First-principles data

(001) TlMnCl3 surface (Pnma), 7.2 Å thick layer | HSE06 | computed energy band gap: 4.20 eV
MnCo2Sn (Fm-3m), magnesium atom occupying a cobalt lattice site, site fraction 1/16 | PBEsol | N(E) within ~0.4 eV of E_F: 0.465 states/eV per atom | degree of spin polarisation around E_F: 39.21 % | net magnetic moment of the simulation cell (spin only): 39.08 μB | largest local magnetic moment (spin contribution): 3.168 μB